First-principles data

We ran GGA-PBE on PbFe2CaO6 (P4/mmm, No. 123) and found that its ρ is 6.685 g/cm3, its mean nearest-neighbour distance is 2.063 Å, its a is 3.835 Å, its lattice parameter c is 7.684 Å and its average Ca-site bond length (12 nearest neighbors) is 2.672 Å.
When ordered ZnGa1.5Al0.5O4 (R-3m, No. 166) (+1.5% biaxial strain in the (0001) plane, other dimensions held) is calculated with HSE06@PBE, the calculated band-gap energy is 4.40 eV.
We ran r²SCAN on Al3Co (P4/mmm, No. 123) (+1.6% biaxial strain in the (001) plane) and found that its a is 2.772 Å, its lattice parameter c is 7.282 Å, its ρ is 4.152 g/cm3, its mean nearest-neighbour distance is 2.539 Å, its minimum first-shell distance around Al is 2.461 Å and its longest Al bond length in the first coordination shell is 2.976 Å.
We ran GGA-PBE on AlGaNAs (P-6m2, No. 187) and found that its formation energy per atom is 0.19 eV/atom.
When LaPd (Cmcm) is calculated with PW91, the calculated band-gap energy is 0.00 eV.
We ran GGA-PBEsol on Pt3Ta3Ge2Si (P-6, No. 174) and found that its formation energy per atom is -0.53 eV/atom.
When CrTiNbN3 (P-3m1) (P-3m1 order with 33% unlike pairs) is calculated with PET-OMat-S (machine-learned potential), the modulus of rigidity (Hill average) is 121.2 GPa, the E_Hill is 313.0 GPa, the maximum zone-centre vibrational frequency of the computational cell is 588.7 cm-1, the ΔE relative to the P3m1 configuration is 0.762 meV atom⁻¹, the Poisson's ratio (Voigt–Reuss–Hill average) is 0.292 and the longitudinal sound velocity vl (polycrystalline) is 7.881 km s⁻¹.
We ran PET-OMat-S (machine-learned potential) on AuLiTe (Cmcm, No. 63) (remark: doubtful; without LO-TO splitting) and found that its maximum zone-center phonon frequency (no LO-TO splitting) is 199 cm-1.